Simulation summary

Task: estimate the hybrid DFT (HSE06) result for a N dopant on a Ge site (N_Ge) in ordered Ge0.3125Si0.6875 (Cm) (site 2a: 0.53 0 0.61).
Answer: (0/+1) thermodynamic transition level above the valence band edge 0.16 eV, (0/+1) thermodynamic transition level below the conduction band edge 0.89 eV, (-1/0) thermodynamic transition level above the valence band edge 0.73 eV and (-1/0) thermodynamic transition level below the conduction band edge 0.32 eV

Q: What does hybrid DFT (HSE06) give for a Li dopant on a Mg site (Li_Mg) in Mg3WN4 (Pmn2_1) (site 2a: 0 0.16 0) (remark: further charges may be stable)?
A: The (-1/0) thermodynamic transition level above the valence band edge is 0.68 eV and the (-1/0) thermodynamic transition level below the conduction band edge is 4.15 eV.